formula	space group	case	functional	result
θ-CuAl2 asymmetric 31° (-5 -3 4)/(-3 2 1) GB with interstitial C	-	95 sites prescreened with a machine-learned potential, this one at rank 3 from the most stable, 0.91 solute atoms per square nanometre	r2SCAN	nearest-neighbour C–Al spacing (minimum) 2.02 Å; volume of the C solute's Voronoi cell 9.8 Å³
intermetallic RuAl	Pm-3m	V_Ru–C complex, C adjacent to 2 Al and 3 Ru	r2SCAN	nearest C–Al separation 1.92 Å; nearest C–Ru separation 1.94 Å; shortest distance from C to the ideal lattice position of a remaining Al atom 1.50 Å; distance from C to the nearest Ru vacancy 2.2 Å
intermetallic AuAl2	Fm-3m	carbon at an interstitial site (C_i), ground-state configuration, C adjacent to 4 Al and 1 Au	r2SCAN	nearest C–Al separation 2.05 Å; nearest C–Au separation 2.09 Å; separation of the carbon atom from the closest ideal C-neighboring gold lattice site 1.42 Å